Relaxed structures from a DFT study of these cases:
- C on O's site with added F near the interface of amorphous HfO2 on amorphous InGaZnO4
- C on O's site near the interface of amorphous HfO2 on amorphous InGaZnO4

They can include metastable forms and reference structures, such as a clean host or a free molecule. Learned potentials proposed many of the starting structures, and made any amorphous part.

A periodic cell (CGa20Hf40In20O159Zn20, charge +2), relaxed in r2SCAN:
260
Lattice="11 0 0 0 11 0 0 0 26.3517" pbc="T T T"
O 7.885 1.088 0.078
O 6.034 8.443 0.122
In 1.71 9.368 0.234
O 4.374 5.728 0.421
O 5.192 0.131 0.484
Ga 0.864 4.356 0.727
O 3.421 8.312 0.664
In 9.581 2.145 0.899
O 10.388 5.621 0.867
Zn 5.22 2.058 0.994
O 0.207 7.98 1.158
O 7.192 5.468 1.609
Zn 6.951 7.52 1.592
O 7.639 9.797 1.551
In 4.854 9.594 1.824
In 1.912 1.076 1.917
In 9.701 9.542 1.881
O 0.765 10.313 1.897
O 0.728 2.841 1.981
O 1.824 5.366 2.046
Zn 7.263 0.623 2.072
In 3.612 6.633 2.132
O 3.661 2.226 2.242
Ga 9 5.527 2.186
O 8.748 7.447 2.339
O 6.568 2.445 2.415
Ga 0.656 6.81 2.532
O 9.222 3.698 2.613
O 9.237 0.917 2.683
Zn 6.144 4.27 2.708
O 5.307 7.752 2.801
O 3.249 10.509 2.854
Zn 2.996 3.862 2.962
O 2.03 7.833 3.184
O 5.861 10.876 3.416
O 4.579 4.961 3.502
Ga 1.71 9.644 3.585
Zn 4.292 1.03 3.731
O 10.449 5.942 3.661
Zn 8.153 2.477 3.793
In 0.102 3.862 3.773
O 10.252 9.267 3.953
O 1.257 0.596 4.125
O 7.573 5.891 4.541
In 9.022 7.577 4.526
In 10.207 0.349 4.581
O 1.992 3.947 4.647
In 5.674 6.962 4.708
Ga 6.805 10.264 4.84
O 7.141 8.51 5.029
O 8.194 0.481 5.245
O 10.209 2.603 5.151
O 6.95 3.056 5.218
O 3.615 6.617 5.165
O 3.782 1.844 5.461
O 2.136 9.419 5.463
In 3.621 4.575 5.741
Ga 7.256 4.707 5.9
In 2.049 0.592 6.094
Zn 5.532 2.047 6.115
Ga 2.948 7.933 6.185
O 5.944 0.015 6.333
O 5.579 5.335 6.447
O 9.866 7.513 6.477
O 10.987 10.735 6.512
Zn 0.341 8.802 6.735
Ga 10.694 3.007 6.872
O 4.675 8.355 6.874
Ga 7.848 0.872 7.034
O 8.414 4.845 7.343
O 0.154 4.714 7.373
O 1.722 7.396 7.425
Ga 4.822 10.085 7.443
Ga 9.848 6.04 7.517
O 1.059 1.896 7.566
O 9.268 2.097 7.725
O 6.603 2.105 7.809
Zn 5.453 6.785 7.787
O 3.144 10.779 7.791
O 3.239 4.261 7.924
O 8.534 10.508 8.059
Zn 1.743 5.622 8.197
In 10.459 0.388 8.482
O 7.17 7.094 8.63
Zn 2.307 2.672 8.762
In 7.93 3.426 8.823
O 0.609 9.522 8.84
O 5.78 10.37 9.001
In 7.773 8.972 9.122
O 10.307 6.587 9.294
Ga 2.357 9.991 9.297
Zn 5.927 1.343 9.523
O 4.59 6.185 9.489
O 4.211 2.353 9.636
Ga 4.375 4.296 9.612
O 3.659 8.744 9.795
Ga 10.984 8.228 10.028
O 6.287 4.242 10.076
O 2.092 5.688 10.144
O 9.995 0.906 10.438
O 9.085 3.848 10.464
O 9.345 8.857 10.537
O 1.543 2.848 10.579
In 6.436 6.491 10.582
Ga 3.123 7.142 10.626
Ga 5.125 9.587 10.554
O 2.184 0.161 10.655
Ga 9.637 5.609 10.727
O 6.604 8.591 10.931
In 7.988 0.751 11.117
O 1.449 8.107 11.154
In 3.197 1.837 11.468
Ga 1.671 4.441 11.486
Zn 0.472 0.382 11.557
O 3.697 4.151 11.624
O 8.214 6.276 11.637
Zn 6.733 3.521 11.832
O 10.941 5.066 11.896
O 4.504 6.999 12.025
C 4.954 10.707 12.157
O 5.101 0.955 12.26
In 9.776 3.159 12.398
In 8.782 8.645 12.572
O 10.906 9.815 12.641
O 7.833 2.273 12.736
Ga 4.351 5.348 12.875
O 7.998 10.659 12.93
Ga 0.99 8.325 13.014
O 10.877 1.602 13.119
O 6.107 4.743 13.15
O 4.72 9.985 13.188
O 2.622 1.044 13.317
O 1.496 3.945 13.413
O 2.015 6.706 13.446
O 10.409 7.348 13.351
Zn 5.583 8.164 13.475
Zn 7.884 5.901 13.705
O 7.368 7.753 13.745
O 9.44 4.542 13.964
Zn 10.292 10.88 14.042
Hf 0.255 5.643 14.102
Zn 3.131 10.472 14.349
Hf 1.473 2.223 14.446
Hf 7.387 0.978 14.58
O 1.888 8.943 14.64
O 4.153 5.49 14.703
O 5.673 2.335 15.064
O 4.7 8.209 15.214
Hf 2.957 7.15 15.268
Hf 5.669 4.305 15.373
O 8.942 10.938 15.393
O 0.701 0.361 15.517
O 8.443 2.398 15.63
O 7.364 5.258 15.574
O 6.113 10.9 15.741
O 2.901 2.645 15.842
O 0.092 2.876 15.828
O 1.635 5.634 15.818
O 10.196 6.026 15.855
Hf 9.158 4.304 16.171
O 3.436 10.736 16.206
Hf 10.002 1.24 16.56
Hf 4.563 1.344 16.554
Hf 5.739 9.106 16.758
Hf 1.213 9.765 16.787
O 7.418 8.127 16.932
O 2.306 7.904 17.08
O 10.728 8.286 17.117
O 5.405 4.364 17.313
Hf 0.545 6.431 17.42
Hf 1.775 3.412 17.468
O 10.858 4.356 17.625
O 10.451 10.654 17.789
O 8.264 4.701 17.92
O 4.985 7.46 17.856
O 5.864 1.543 18.051
Hf 6.699 6.181 18.145
Hf 8.976 8.814 18.136
O 9.307 2.046 18.259
O 3.476 2.361 18.271
O 2.162 10.28 18.394
O 2.082 5.201 18.534
O 5.087 9.971 18.541
O 1.024 1.993 18.575
O 7.94 10.479 18.571
Hf 3.51 8.55 19.035
Hf 5.22 3.292 19.16
O 8.082 7.249 19.192
Hf 9.794 3.844 19.289
O 10.557 6.165 19.29
Hf 9.638 0.476 19.633
Hf 2.545 0.899 19.683
O 5.796 5.378 19.689
O 1.643 7.819 19.686
Hf 6.295 0.3 19.771
O 9.957 9.006 19.949
O 6.831 2.575 20.182
O 4.547 1.326 20.373
Hf 1.36 5.814 20.364
O 8.588 4.84 20.505
O 0.484 0.234 20.606
O 2.987 9.991 20.618
O 9.673 2.262 20.724
O 0.4 4.074 20.696
O 4.249 7.658 20.657
O 4.154 3.881 20.785
O 8.1 0.224 20.939
Hf 9.236 6.732 20.898
Hf 0.761 9.181 21.037
O 2.249 2.048 21.371
O 5.977 9.97 21.453
Hf 4.655 5.772 21.59
O 0.136 7.061 21.733
Hf 7.542 3.598 21.756
Hf 0.353 2.277 21.866
O 7.903 7.868 21.863
O 2.531 5.975 21.971
Hf 4.119 2.383 22.316
O 6.493 5.254 22.274
Hf 4.163 9.28 22.258
Hf 7.887 9.818 22.401
O 2.058 8.733 22.592
O 10.072 9.586 22.561
O 4.025 0.28 22.844
O 8.933 5.636 22.841
O 6.162 2.473 22.892
O 5.067 7.439 23.086
O 8.748 2.891 23.23
O 4.135 4.332 23.202
O 0.596 0.85 23.448
Hf 1.522 7.001 23.439
O 0.422 3.435 23.512
Hf 7.247 6.759 23.556
O 8.517 0.144 24.026
O 7.245 8.797 24.124
O 3.259 2.169 24.302
Hf 9.701 4.44 24.325
Hf 10.402 10.44 24.37
O 3.95 9.317 24.506
O 6.126 0.332 24.575
Hf 7.336 2.005 24.561
O 0.087 6.053 24.578
O 2.939 6.384 24.699
Hf 4.131 0.288 24.873
O 5.878 5.889 24.866
O 0.611 8.657 24.894
Hf 1.202 2.093 24.995
Hf 3.985 4.372 25.169
O 8.492 6.399 25.246
Hf 4.569 7.464 25.288
O 8.228 3.639 25.556
O 5.554 3.106 25.743
Hf 7.277 10.048 25.801
O 10.816 0.807 25.929
O 10.735 3.354 25.918
Hf 10.163 7.294 25.866
O 9.304 9.273 25.919
O 2.248 3.723 26.02
O 2.394 0.43 26.135
Zn 6.851 4.851 26.172

A periodic cell (CGa20Hf40In20O159Zn20, charge +3, net moment 1 μB), relaxed in r2SCAN:
260
Lattice="11 0 0 0 11 0 0 0 26.3517" pbc="T T T"
O 7.893 1.114 0.092
O 6.031 8.471 0.116
In 1.699 9.396 0.239
O 4.38 5.746 0.408
O 5.199 0.159 0.498
Ga 0.855 4.37 0.718
O 3.416 8.345 0.656
In 9.609 2.133 0.906
O 10.381 5.629 0.851
Zn 5.21 2.08 0.99
O 0.207 7.987 1.173
O 7.2 5.491 1.565
Zn 6.944 7.535 1.572
O 7.648 9.811 1.555
In 4.859 9.617 1.826
In 1.922 1.099 1.92
In 9.702 9.523 1.892
O 0.77 10.327 1.925
O 0.708 2.844 1.969
O 1.815 5.387 2.041
Zn 7.256 0.635 2.079
In 3.598 6.668 2.085
O 3.654 2.273 2.249
Ga 9 5.541 2.167
O 8.729 7.45 2.35
O 6.513 2.447 2.479
O 9.213 3.718 2.594
Zn 6.125 4.296 2.607
Ga 0.662 6.833 2.561
O 9.212 0.954 2.721
O 5.295 7.768 2.783
O 3.269 10.558 2.858
Zn 3.003 3.92 2.961
O 2.049 7.847 3.208
O 5.873 10.88 3.442
O 4.607 5.017 3.467
Ga 1.755 9.67 3.591
Zn 4.336 1.092 3.716
O 10.445 5.954 3.665
Zn 8.158 2.505 3.766
In 0.09 3.866 3.761
O 10.223 9.255 3.967
O 1.261 0.606 4.145
O 7.56 5.832 4.522
In 8.985 7.567 4.529
In 10.202 0.339 4.58
O 1.976 3.957 4.63
In 5.64 6.858 4.637
Ga 6.791 10.208 4.859
O 7.078 8.441 5.046
O 10.197 2.601 5.139
O 3.619 6.553 5.241
O 8.218 0.344 5.317
O 7.079 2.943 5.324
O 3.804 1.938 5.476
O 2.202 9.445 5.463
In 3.594 4.49 5.783
Ga 7.263 4.659 5.888
In 2.063 0.611 6.097
Zn 5.575 2.017 6.096
Ga 2.947 7.92 6.183
O 5.922 10.995 6.348
O 5.577 5.216 6.466
O 9.811 7.533 6.495
O 10.996 10.716 6.514
Zn 0.322 8.796 6.717
Ga 10.655 3.023 6.856
O 4.653 8.321 6.937
Ga 7.851 0.851 7.055
O 8.419 4.826 7.331
O 0.129 4.72 7.384
O 1.673 7.425 7.4
Ga 4.809 10.049 7.448
Ga 9.823 6.048 7.517
O 1.028 1.909 7.553
O 9.252 2.091 7.728
Zn 5.471 6.723 7.744
O 3.162 10.822 7.807
O 6.601 2.055 7.893
O 3.174 4.295 7.934
Zn 1.706 5.667 8.184
O 8.505 10.549 8.194
In 10.478 0.399 8.46
O 7.197 7.014 8.606
Zn 2.177 2.753 8.792
In 7.914 3.438 8.814
O 0.611 9.547 8.864
O 5.739 10.397 9.035
In 7.823 8.878 9.086
Zn 5.558 1.305 9.335
O 10.3 6.613 9.294
Ga 2.359 10.015 9.296
O 4.615 6.189 9.492
O 4.061 2.422 9.626
Ga 4.309 4.335 9.617
O 3.632 8.727 9.765
Ga 10.986 8.249 10.039
O 6.249 4.165 10.079
O 2.117 5.672 10.133
O 10.058 0.948 10.427
O 9.075 3.849 10.454
Ga 5.12 9.492 10.54
O 1.477 2.867 10.625
In 6.45 6.436 10.577
Ga 3.109 7.145 10.633
O 9.348 8.893 10.557
O 2.205 0.163 10.675
Ga 9.648 5.602 10.713
O 6.625 8.539 10.867
In 8.162 0.574 11.172
O 1.446 8.091 11.159
In 3.15 1.873 11.499
Ga 1.667 4.468 11.517
Zn 0.505 0.36 11.581
O 3.675 4.174 11.649
O 8.236 6.293 11.626
Zn 6.713 3.465 11.841
O 5.162 0.972 11.926
O 10.937 5.08 11.896
O 4.492 7.041 12.027
C 5.012 10.712 12.06
In 9.8 3.14 12.374
O 7.845 2.182 12.639
In 8.786 8.548 12.588
O 10.91 9.798 12.634
Ga 4.358 5.383 12.878
Ga 0.999 8.308 13.017
O 7.976 10.556 12.961
O 10.88 1.569 13.116
O 6.105 4.731 13.117
O 4.879 10.169 13.203
O 2.684 1.058 13.344
O 1.466 3.922 13.425
O 2.014 6.678 13.441
O 10.418 7.341 13.375
Zn 5.58 8.225 13.491
Zn 7.86 5.848 13.703
O 7.334 7.697 13.735
O 9.431 4.51 13.947
Hf 0.248 5.621 14.116
Zn 10.319 10.831 14.066
Zn 3.181 10.456 14.346
Hf 1.472 2.201 14.469
Hf 7.376 0.935 14.598
O 1.915 8.945 14.607
O 4.179 5.516 14.705
O 5.663 2.308 15.035
O 4.675 8.27 15.196
Hf 2.959 7.153 15.266
Hf 5.655 4.281 15.376
O 8.945 10.907 15.39
O 0.705 0.352 15.512
O 8.426 2.369 15.608
O 7.355 5.215 15.562
O 2.897 2.658 15.847
O 0.072 2.863 15.823
O 1.629 5.639 15.812
O 6.124 10.893 15.774
O 10.179 6.002 15.852
Hf 9.153 4.277 16.173
O 3.427 10.749 16.205
Hf 9.992 1.224 16.557
Hf 4.559 1.346 16.565
Hf 5.744 9.093 16.778
Hf 1.222 9.764 16.796
O 7.422 8.11 16.93
O 2.304 7.907 17.07
O 10.727 8.281 17.105
O 5.392 4.331 17.305
Hf 0.538 6.425 17.419
Hf 1.778 3.412 17.485
O 10.861 4.35 17.621
O 4.98 7.447 17.836
O 10.463 10.651 17.784
O 8.26 4.695 17.913
O 5.867 1.538 18.053
Hf 6.71 6.174 18.147
Hf 8.98 8.808 18.137
O 9.306 2.047 18.243
O 3.476 2.35 18.273
O 2.167 10.282 18.396
O 2.081 5.205 18.531
O 5.093 9.961 18.548
O 1.022 1.997 18.59
O 7.946 10.475 18.561
Hf 3.513 8.547 19.041
Hf 5.222 3.284 19.168
O 8.081 7.247 19.193
Hf 9.802 3.839 19.291
O 10.558 6.166 19.285
Hf 9.65 0.473 19.63
Hf 2.549 0.899 19.694
O 5.798 5.37 19.679
O 1.646 7.822 19.683
Hf 6.304 0.301 19.774
O 9.961 9.012 19.944
O 6.837 2.575 20.186
O 4.554 1.331 20.375
Hf 1.362 5.819 20.366
O 8.592 4.839 20.495
O 0.492 0.232 20.608
O 2.996 9.993 20.617
O 9.688 2.257 20.707
O 0.401 4.08 20.699
O 4.258 7.657 20.651
O 4.152 3.885 20.785
O 8.111 0.224 20.932
Hf 9.239 6.73 20.898
Hf 0.763 9.182 21.038
O 2.253 2.05 21.377
O 5.984 9.979 21.453
Hf 4.657 5.776 21.589
O 0.139 7.066 21.728
Hf 7.544 3.61 21.756
Hf 0.356 2.279 21.868
O 7.912 7.878 21.859
O 2.535 5.982 21.969
Hf 4.124 2.393 22.32
O 6.497 5.269 22.267
Hf 4.169 9.294 22.26
Hf 7.895 9.824 22.4
O 2.062 8.742 22.591
O 10.077 9.592 22.562
O 4.036 0.295 22.846
O 8.935 5.639 22.831
O 6.171 2.487 22.9
O 5.067 7.457 23.081
O 8.774 2.887 23.204
O 4.14 4.343 23.2
Hf 1.529 7.009 23.437
O 0.601 0.857 23.452
O 0.44 3.443 23.509
Hf 7.253 6.774 23.55
O 8.526 0.155 24.032
O 7.249 8.812 24.122
O 3.266 2.181 24.308
Hf 9.717 4.442 24.306
Hf 10.412 10.444 24.371
Hf 7.36 2.009 24.549
O 3.954 9.336 24.5
O 6.134 0.347 24.587
O 0.093 6.06 24.571
O 2.945 6.399 24.698
Hf 4.141 0.303 24.876
O 5.879 5.912 24.852
O 0.618 8.666 24.899
Hf 1.212 2.102 24.997
Hf 3.983 4.387 25.166
O 8.496 6.428 25.234
Hf 4.574 7.486 25.272
O 8.228 3.658 25.515
O 5.554 3.134 25.757
Hf 7.29 10.061 25.803
O 10.834 0.802 25.938
O 10.733 3.355 25.91
Hf 10.171 7.299 25.861
O 9.312 9.282 25.924
O 2.247 3.74 26.022
O 2.406 0.447 26.146
Zn 6.863 4.866 26.132

A periodic cell (CGa20Hf40In20O159Zn20, charge +4), relaxed in r2SCAN:
260
Lattice="11 0 0 0 11 0 0 0 26.3517" pbc="T T T"
O 7.884 1.08 0.074
O 6.069 8.453 0.085
In 1.732 9.355 0.231
O 4.41 5.719 0.444
O 5.211 0.111 0.476
Ga 0.868 4.386 0.699
O 3.454 8.309 0.652
In 9.559 2.198 0.88
O 10.39 5.639 0.878
Zn 5.253 2.037 0.967
O 0.24 7.997 1.123
Zn 7.02 7.569 1.547
O 7.654 9.806 1.54
O 7.225 5.511 1.585
In 4.863 9.601 1.831
In 1.907 1.084 1.907
In 9.726 9.589 1.857
O 0.768 10.333 1.864
O 0.752 2.87 1.956
O 1.855 5.405 1.975
Zn 7.271 0.618 2.09
In 3.623 6.665 2.15
O 3.684 2.2 2.178
Ga 9.007 5.554 2.238
O 8.812 7.499 2.299
O 6.564 2.45 2.422
Ga 0.671 6.813 2.487
O 9.233 3.71 2.609
Zn 6.124 4.29 2.571
O 9.232 0.945 2.677
O 5.373 7.761 2.725
Zn 2.969 3.842 2.814
O 3.242 10.499 2.831
O 2.022 7.855 3.154
O 4.57 4.945 3.424
O 5.888 10.862 3.453
O 10.488 5.962 3.648
Ga 1.672 9.656 3.57
Zn 4.296 1.008 3.685
Zn 8.152 2.502 3.764
In 0.122 3.87 3.759
O 10.356 9.316 3.925
O 1.271 0.642 4.098
O 7.718 5.894 4.375
O 2.032 3.973 4.527
In 9.124 7.629 4.48
In 10.226 0.409 4.561
In 5.814 7.018 4.6
Ga 6.843 10.281 4.886
O 3.728 6.797 5.015
O 7.237 8.53 5.028
O 10.242 2.629 5.158
O 8.247 0.459 5.299
O 7.032 3.025 5.279
O 3.826 1.771 5.41
In 3.69 4.737 5.485
O 2.136 9.467 5.45
Ga 7.357 4.746 5.755
In 2.086 0.665 6.063
Zn 5.535 2.081 6.074
Ga 3.043 8.016 6.144
O 5.713 5.48 6.229
O 6.051 0.027 6.438
O 9.937 7.595 6.429
O 0.012 10.769 6.479
Zn 0.444 8.84 6.624
O 4.738 8.481 6.847
Ga 10.666 3.069 6.886
Ga 7.837 0.94 7.058
O 8.445 4.916 7.236
O 0.147 4.777 7.331
Ga 9.853 6.114 7.445
O 1.809 7.458 7.388
O 3.305 4.418 7.502
O 1.036 1.951 7.613
Zn 5.637 6.9 7.559
Ga 4.902 10.134 7.552
O 9.223 2.167 7.714
O 3.224 10.863 7.752
O 6.535 2.112 7.875
Zn 1.805 5.609 7.969
O 8.481 10.703 8.284
In 10.492 0.437 8.39
O 7.264 7.188 8.55
In 7.792 3.569 8.726
O 0.703 9.642 8.859
Zn 2.061 2.344 9.141
Ga 4.255 4.517 9.11
O 4.567 6.461 9.139
In 7.702 9.057 9.124
O 10.267 6.653 9.226
Zn 5.367 1.466 9.252
Ga 2.459 10.087 9.259
O 5.676 10.476 9.251
O 3.925 2.688 9.609
O 6.112 4.431 9.637
Ga 10.996 8.289 9.896
O 2.502 5.361 9.961
O 3.639 8.878 9.999
O 9.19 3.756 10.215
O 2.42 0.524 10.388
O 10.391 0.965 10.405
In 6.334 6.433 10.385
Ga 3.236 7.072 10.391
Ga 9.681 5.494 10.543
O 9.379 9.018 10.485
O 1.445 2.976 10.907
O 1.444 7.709 10.858
Ga 5.104 9.598 10.885
O 6.65 8.568 10.964
O 5.676 1.395 11.252
O 8.194 6.164 11.392
In 8.818 0.203 11.504
Ga 1.837 4.737 11.631
Zn 0.964 0.262 11.678
In 3.38 2.046 11.683
In 10.498 2.871 11.67
O 10.902 5 11.802
C 6.746 1.174 11.905
O 4.62 6.738 11.853
O 3.48 4.004 12.234
In 8.674 8.077 12.32
O 0.411 9.646 12.456
Ga 1.151 7.946 12.717
O 4.754 9.845 12.66
O 10.412 1.262 12.985
Ga 4.483 5.27 13.013
O 1.897 6.119 12.98
O 6.742 1.35 13.144
O 8.519 9.966 13.107
O 2.318 1.006 13.173
Zn 7.703 5.27 13.167
O 10.429 7.291 13.284
O 6.06 4.412 13.436
Zn 5.664 8.281 13.424
O 0.863 3.596 13.728
O 7.305 7.269 13.68
Zn 3.215 10.273 13.828
Zn 10.23 10.259 13.878
O 9.23 4.524 14.014
Hf 0.088 5.487 14.046
O 2.32 8.48 14.09
Hf 0.911 1.839 14.558
O 4.16 5.508 14.853
Hf 6.545 1.162 15.151
O 4.907 8.194 15.222
O 4.788 2.303 15.435
Zn 8.223 7.049 15.376
Hf 3.113 7.187 15.354
Hf 5.642 4.205 15.546
O 0.068 10.919 15.451
O 1.441 5.969 15.62
O 2.694 10.755 15.633
O 8.073 0.082 15.657
O 10.162 2.389 15.657
O 7.35 2.907 15.675
O 9.886 6.039 15.894
O 5.319 10.774 15.927
O 7.132 5.53 16.035
Hf 8.984 4.106 16.117
O 2.079 2.308 16.161
Hf 9.536 0.79 16.692
O 7.744 8.387 16.665
Hf 3.858 1.052 16.794
Hf 5.873 8.992 16.819
Hf 1.292 9.851 16.843
O 2.539 8.137 17.079
O 10.791 8.267 17.105
Hf 0.406 6.351 17.334
O 10.845 4.215 17.381
O 5.28 4.324 17.501
Hf 1.694 3.365 17.82
O 5.181 7.354 17.83
O 5.617 1.379 18.025
O 8.305 4.505 17.994
O 10.646 10.623 17.98
O 2.513 10.792 18.125
Hf 6.701 5.905 18.212
Hf 9.111 8.759 18.244
O 9.25 1.985 18.284
O 2.013 5.313 18.443
O 3.337 2.353 18.465
O 8.143 10.528 18.475
O 5.201 9.805 18.615
O 0.823 2.158 19.059
O 8.068 7.204 19.066
Hf 3.63 8.467 19.083
Hf 5.183 3.16 19.207
O 10.529 6.093 19.213
Hf 9.835 3.805 19.254
O 1.649 7.902 19.637
Hf 9.707 0.544 19.729
Hf 6.282 0.27 19.776
O 5.88 5.17 19.825
Hf 2.522 0.869 19.921
O 6.839 2.419 20.135
O 9.961 8.824 20.053
Hf 1.377 5.906 20.355
O 4.542 1.255 20.455
O 8.629 4.797 20.506
O 3.025 9.925 20.542
O 4.287 7.499 20.616
O 0.542 0.137 20.657
O 0.419 4.183 20.725
O 9.63 2.314 20.796
O 4.13 3.802 20.836
O 8.124 0.152 20.904
Hf 9.24 6.708 20.896
Hf 0.747 9.122 21.124
O 2.254 2.07 21.541
O 5.978 9.949 21.458
Hf 4.699 5.658 21.649
Hf 7.569 3.511 21.695
O 0.17 7.04 21.706
O 7.872 7.844 21.804
Hf 0.36 2.429 21.917
O 2.546 5.937 21.968
O 6.561 5.173 22.328
Hf 4.196 9.24 22.301
Hf 4.153 2.358 22.398
Hf 7.904 9.782 22.403
O 2.113 8.68 22.588
O 10.086 9.56 22.58
O 9.017 5.728 22.828
O 3.994 0.224 22.86
O 6.198 2.419 22.86
O 5.099 7.413 23.07
O 8.749 2.956 23.247
O 4.181 4.309 23.247
O 0.545 0.924 23.448
O 0.464 3.533 23.537
Hf 7.28 6.74 23.537
Hf 1.567 6.947 23.471
O 8.524 0.151 24.007
O 7.291 8.776 24.109
O 3.302 2.14 24.345
Hf 9.702 4.486 24.354
Hf 10.405 10.47 24.386
O 3.985 9.277 24.495
O 6.129 0.333 24.567
Hf 7.341 2.015 24.576
O 0.122 6.065 24.614
O 2.98 6.355 24.709
Hf 4.137 0.253 24.894
O 5.913 5.891 24.87
O 0.627 8.67 24.877
Hf 1.22 2.092 25.015
Hf 4.025 4.365 25.222
O 8.522 6.338 25.236
Hf 4.611 7.448 25.31
O 8.279 3.605 25.616
O 5.61 3.095 25.728
Hf 7.287 10.059 25.791
O 10.818 0.827 25.94
O 10.759 3.371 25.899
Hf 10.173 7.318 25.87
O 9.314 9.287 25.907
O 2.276 3.72 26.027
O 2.392 0.411 26.114
Zn 6.943 4.892 26.148
